HSE06 predicts that a Si dangling bond (backed by three Si) with N in place of the Si near the interface of SiO2 on Si0.75Ge0.25(001) strained to Si (0.8 angstroms inside the Si0.75Ge0.25 from interface 2) (remark: one site in one model; one charge is only metastable; this method missed its lab check) has a transition level above valence band of Si0.75Ge0.25 (0/-1) of 1.09 eV and a transition level above valence band of Si0.75Ge0.25 (-1/-2) of 1.44 eV.